| Formula | Space group | System | Method | Mean atomic volume [Å3/atom] |
|---|---|---|---|---|
| Cu8 Ir1 | I4/mmm | uniaxial strain ε = -1.5% along [110] | DFT-r2SCAN | 11.8 |
| A15 Mo3Sn | - | -3% isotropic strain within the (001) plane | r2SCAN+D3(BJ) | 15.6 |
| Zn2Hg2SeS3 | P1 | - | r2SCAN+rVV10 | 22.5 |
| NiCu3In2 | P-3m1 | - | PET-OMat-S (machine-learned potential) | 14.8 |